With rev-vdW-DF2//r²SCAN+rVV10, we obtain for the reaction RuO4 → RuO3* + O* at a full inhibitor layer of 1-octanethiol (bound by OctSH → C8H17S* + ½ H2; 6.1 per nm²), less one molecule per cell, on clean Cu(111) (1.48 nm² cell) (remark: not checked against measurements) an adsorbed-product state energy with respect to the isolated reactants of -1.76 eV.
Calculations on the reaction Al(iBu)3 → Al(iBu)2* + iBu* (Al(iBu)3 = triisobutylaluminium) at a full inhibitor layer of (dimethylamino)trimethylsilane (bound by SiMe3(NMe2) → SiC5H14N* + ½ H2; 2.0 per nm²), less one molecule per cell, on clean W(110) (1.48 nm² cell) with optB88-vdW//r²SCAN+rVV10 (remark: not checked against measurements) yield an adsorbed-product state energy with respect to the isolated reactants of -1.87 eV.